First-principles data

Crystal & Symmetry & Method & Plasma energy ħω_p [eV] & Root mean square (RMS) electron velocity on the Fermi surface [×10⁵ m/s] & ρλ [×10⁻¹⁶ Ω m²] & Minimum plasma frequency [eV] & Maximum Drude plasma frequency [eV] & Product of resistivity and electron mean free path along the most favourable axis [×10⁻¹⁶ Ω m²] \\
\hline
Ba$_6$As$_2$ON & P2$_1$/c & r2SCAN+rVV10 & 1.70 & 2.80 & 49.9 & 1.41 & 2.08 & 35.0 \\
SrAgGa$_3$ & I$\bar{4}$m2 & r²SCAN & 5.55 & 9.15 & 14.8 & 5.31 & 6.00 & 13.8 \\
NiMnSe$_2$ & P4/mmm & r2SCAN+rVV10 & 1.27 & 3.22 & 104 & 1.24 & 1.33 & 95.4 \\
Sc$_4$Mo$_2$Ge$_3$C$_3$ & C2/c & r²SCAN & 2.11 & 3.21 & 40.6 & 1.54 & 2.53 & 32.6 \\
CaLa$_2$SnN & P4/mmm & r2SCAN+rVV10 & 3.21 & 4.79 & 23.3 & 3.16 & 3.23 & 22.9 \\
Ac3Ni2ScO9 & P-3m1 & r2SCAN+U & 0.84 & 2.64 & 203 & 0.68 & 0.91 & 176 \\
SrMgNi$_8$Sn$_4$ & I422 & r²SCAN & 3.15 & 3.38 & 18.2 & 2.80 & 3.75 & 13.1 \\
CuGeSiP$_3$ & Cm & r²SCAN & 0.55 & 2.42 & 428 & 0.30 & 0.82 & 209 \\
LuFeC$_2$ & Amm2 & r²SCAN & 3.33 & 3.44 & 17.3 & 2.41 & 4.20 & 12.3 \\
La$_8$Ir$_5$Cu & I$\bar{4}$ & r²SCAN & 1.39 & 3.48 & 98.5 & 1.24 & 1.46 & 90.4 \\
Pd$_6$PtCu$_5$ & P2/m & r²SCAN & 4.41 & 3.96 & 11.8 & 3.47 & 5.11 & 8.89 \\
CoNi$_9$Pt$_2$ & P4/mmm & r²SCAN & 5.95 & 3.65 & 6.91 & 5.94 & 5.96 & 6.83 \\